{"formula": "Fe3GaN", "sg": "Pm-3m", "xc": "MACE-MPA-0 (machine-learned potential)", "V/N [A^3/atom]": 10.6}
{"formula": "LiTlBr2", "sg": "P4/mmm", "xc": "PET-OMAD-S (machine-learned potential)", "remark": "without LO-TO splitting", "highest-frequency Γ mode without LO–TO splitting [cm-1]": 304}